a Si dangling bond (backed by three O) near the interface of SiO2 on Si(001), 3.1 Å into the amorphous SiO2 from interface 1, total charge 0, reaction: Si-H + H2O → Si-OH + H2
functional: HSE06
remark: one path at one site in one model; not checked against measurements
initial-state energy EIS referenced to the isolated neutral passivated dangling bond and H2O(g): -0.29 eV
energy of the activated complex (ref. charge-neutral passivated site alone and free H2O): 1.47 eV
FS energy vs. lone neutral passivated center and H2O(g): -0.94 eV